[HSE06] C18H15BrNO3P [P-1]: calculated least direct gap = 4.77 eV, calculated band gap with spin-orbit coupling = 4.75 eV
[HSE06] AcH3F6 [R3m]: calculated least direct gap = 9.48 eV, calculated band gap with spin-orbit coupling = 9.49 eV, calculated least direct gap with spin-orbit coupling = 9.49 eV
[HSE06] hexagonal CsYbSe2 [P63/mmc]: calculated least direct gap = 1.71 eV
[HSE06] trigonal KLiCdS2 [P3m1]: calculated least direct gap = 2.70 eV, calculated band gap with spin-orbit coupling = 2.68 eV
[r2SCAN] CsBiMo2O8 [P-3]: calculated least direct gap = 3.98 eV, calculated band gap with spin-orbit coupling = 3.40 eV
[HSE06] YMoN3 [Cmcm]: calculated least direct gap = 1.79 eV, calculated band gap with spin-orbit coupling = 1.52 eV
[r2SCAN] Tm2H4Se [R-3m] (remark: 4f levels left out): calculated least direct gap = 1.85 eV
[HSE06] cubic Ra2LuTaO6 [Fm-3m]: calculated least direct gap = 5.12 eV, calculated band gap with spin-orbit coupling = 4.96 eV, calculated least direct gap with spin-orbit coupling = 4.96 eV